Computed values

A Ga atom (bonded to 4 O; 3.52 Å from the defect) at an O vacancy holding one H (charge +1; as H on metal; the missing O was bonded to 1 In and 2 Ga; nearest metals Ga at 1.9 Å, Ga at 2.5 Å, In at 2.6 Å, In at 2.9 Å and Ga at 3.6 Å) in amorphous indium gallium oxide with an atomic In:Ga ratio of 2:1 was studied in r²SCAN (remark: not checked against measurements; a learned potential made the glass; without the cell's charged background, about 0.2 eV higher per unit of positive charge; with the core hole its sign may differ), where its initial-state Ga 1s core-level binding energy shift relative to the Ga average in the defect-free film equals 0.52 eV and its defect-induced initial-state shift in the Ga 1s binding energy of the same atom equals 0.14 eV.